At the LAK on r²SCAN geometries level, an H atom (of a hydroxyl; nearest O at 1.014 and 1.64 Å; its O has Ga at 1.92 Å (which has 4 O), Ga at 2.12 Å (5 O), Zn at 2.28 Å (5 O)) at interstitial H (charge -1; as a hydroxyl; nearest metals Ga at 2.5 Å, Ga at 2.6 Å, Zn at 2.6 Å, In at 2.7 Å and Ga at 2.8 Å) in a-InGaZnO4 model prepared by cooling at 270 K/ps (remark: such values missed their lab check, which had only other elements; a learned potential made the glass; it may ionize in a larger cell; metals trap two of the electrons, and in HSE06 such forms are almost never as stable as charge +1; includes a lasting rearrangement of the glass) shows a NQCC C_Q for ²H of 0.161 MHz and a ηQ of 0.09.